Calculated properties

monolayer MoS2 under 1.5% of biaxial tension | r²SCAN+rVV10 (remark: a thin slab's edges, which may be those of its other face) | valence band maximum relative to the vacuum level -6.05 eV | conduction band minimum relative to the vacuum level -4.64 eV
free-standing monolayer WSe2 (2H) under 2% biaxial tension | rev-vdW-DF2 (remark: such values missed their lab check) | E_VBM − E_vac -5.41 eV
α-quartz SiO2(10-10) with 7.6 vicinal silanols per nm² | HSE06//r²SCAN+rVV10 (remark: a thin slab's edges, which may be those of its other face) | E_VBM vs. vacuum level -9.40 eV | E_CBM (vs. vacuum) -1.85 eV
Si(111), with one CH3 on each top Si atom | HSE06+D3(BJ)//r²SCAN+rVV10 (remark: a thin slab's edges, which may be those of its other face) | valence band maximum relative to the vacuum level -4.23 eV | conduction band minimum relative to the vacuum level -2.56 eV